With rSCAN, we obtain for a nanosheet of SSeZr (in the unit cell of PtSSe) a VBM depth below vacuum of 5.93 eV.

With DFT-PBE, we obtain for Li2Te2V (space group #115) a formation energy per atom of -0.55 eV atom⁻¹.

Calculations on Si4TiW2Zr (space group #25) (at 4 gigapascals) with DFT (r2SCAN) yield a volume of 15.2 Å3/atom.

Calculations on Gd3Fe3Pb4 (space group I-43d) with PBE+U yield a largest atomic spin magnetic moment of 7.000 μB.